| formula | symmetry | case | method | ¹⁷O HFC principal value Aii (lowest in magnitude) [MHz] | intermediate-magnitude principal value of the ¹⁷O hyperfine tensor [MHz] | ¹⁷O principal hyperfine coupling constant (largest in magnitude) [MHz] | core-polarisation term of the isotropic ¹⁷O HFCC [MHz] |
|---|---|---|---|---|---|---|---|
| alpha-aluminium oxide | R-3c | N_O-Mg_Al complex, charge -1, spin 1/2, about C1 symmetry, nucleus: O with 3 Al at 1.82 to 1.92 Å and 1 Mg at 1.97 Å, 2.88 Å from the atom with the most spin | hybrid DFT (HSE06) | -5.11 | -5.13 | -15.5 | 2.48 |
| monoclinic hafnium dioxide | - | Rh_Hf, charge +1, spin 1, about C1 symmetry, nucleus: O with 1 Rh at 1.90 Å and 2 Hf at 2.12 Å, 1.9 Å from the atom with the most spin | hybrid DFT (HSE06) | 2.10 | 5.44 | -27.7 | 6.67 |
| monoclinic zirconium oxide | - | Au_Zr, charge +2, spin 1/2, about C1 symmetry, nucleus: O with 4 Zr at 2.16 to 2.28 Å, 2.54 Å from the atom with the most spin | hybrid DFT (HSE06) | -1.45 | -1.51 | -16.9 | 4.01 |